First-principles data

Crystal, Space group, Case, Method, Remark, Result
AlCoB, P4/nmm, -, PET-OMat-S (machine-learned potential), -, bulk modulus 182 GPa
Heusler HfPd2Sn, -, (001) plane strained biaxially by -1.6%, SevenNet-l3i5 (machine-learned potential), without LO-TO splitting, highest zone-center phonon 148 cm⁻¹
HfMoTiN3, "P-3m1, #164", -, DFT-PBEsol, -, elastic constant C33 441.5 GPa; elastic constant C44 213.9 GPa; Poisson's ratio (Hill average) 0.301; longitudinal speed of sound in a polycrystal 7.058 km/s; transverse speed of sound in a polycrystal 3.764 km/s; elastic Debye temperature 577.5 K
Y4SbS3, "Cmmm, #65", -, MS-B86bl, -, density of states within about 0.2 eV of the Fermi level 0.372 states/eV per atom
TiTaCu2, "P-6m2, #187", -, DFT-PBEsol, -, "resistivity times mean free path, ρλ (along c) 8.995 10⁻¹⁶ Ω m²"
RuPd, "R-3m, #166", -, DFT-r2SCAN, -, volume 14 Å³ per atom
ZnGePAs, R3m, -, DFT-PBEsol, without LO-TO splitting, highest zone-center phonon 367 cm⁻¹
CsBrI2, R-3m, -, DFT-r2SCAN, doubtful, hole mass (harmonic mean over directions) 1.630 m_e
Rb2ZnGeSe4, I-42m, -, BEEF-vdW, -, lowest optical phonon at the zone centre (negative if imaginary) 44.53 cm⁻¹
GaAl3N3P, Amm2, at 5 GPa, DFT-PBEsol, -, computed band gap 0.0 eV
Ba2CuO3, "Immm, #71", uniaxially strained by +1% along [001], HSE03, -, lowest optical phonon at the zone centre (negative if imaginary) 86.53 cm⁻¹
CaPbS2, "C2/m, #12", -, DFT-HSE06, -, computed smallest direct gap 2.599 eV
ScFeGa5, "P4/mmm, #123", -, DFT-HSE06, -, volume 16 Å³ per atom
NiPdZn2As2, "P-4m2, #115", uniaxially strained by +1.5% along [100], PET-OMat-S (machine-learned potential), -, "energy relative to the unstrained cell 0.846 meV/atom; uniaxial stress, positive in tension 1.118 GPa"
CsKNb2O6, R3m, -, DFT-PBEsol, -, electron effective mass 1.17 electron masses
Ga4AlP2As3, "R3m, #160", (0001) plane strained biaxially by -1.5%, DFT-PBEsol, -, computed band gap 1.1 eV
Mg4Pt3AuGa2, C2, -, DFT-PBEsol, -, formation energy -0.7 eV per atom
Hf2Ti2Al3, "P6/mmm, #191", -, DFT-PBEsol, -, formation energy -0.3 eV per atom
Zn3HgTe4, R3m, -, Stillinger-Weber (force field), -, volume 30 Å³ per atom
Zr4CN3, "P2/m, #10", -, N12, -, volume 12 Å³ per atom
PdNi2Ge4, R-3m, +4.5% biaxial strain in the (0001) plane, DFT-PBEsol, -, computed band gap 0.0 eV
CsZnSb, "R3m, #160", -, DFT-HSE06, -, computed band gap 1.1 eV
IrAu3, Pm-3m, -, WC, -, mean Fermi velocity 3.791 10⁵ m/s
BeO2, "Pa-3, #205", -, DFT-PBEsol, -, volume 6 Å³ per atom
Hf2MoAu, Fm-3m, -, DFT-HSE06, -, computed band gap 0.0 eV
Cs2K2Mg4SbP3, I4mm, on the lattice of Cs2K2Mg4SbAs3, DFT-PBEsol, -, lowest optical phonon at the zone centre (negative if imaginary) 43.97 cm⁻¹
Sr2GeTe5, Cm, -, PET-OMat-S (machine-learned potential), -, volume 35 Å³ per atom
KSeO4, P-1, -, MACE-MPA-0 (machine-learned potential), -, formation energy -1.1 eV per atom
YZr2Rh3, "P4/mmm, #123", -, DFT-PBEsol, doubtful, density of states within about 0.2 eV of the Fermi level 0.848 states/eV per atom
HfIn2Tl, "I-4m2, #119", -, DFT-HSE06, without LO-TO splitting, highest zone-center phonon 152 cm⁻¹
Sn2Ge5Si, P3m1, -, HISS, -, computed band gap 0.0 eV
Sr2IrH5, "I4mm, #107", uniaxially strained by +3.6% along [001], PET-OMAD-S (machine-learned potential), -, lowest optical phonon at the zone centre (negative if imaginary) 113.4 cm⁻¹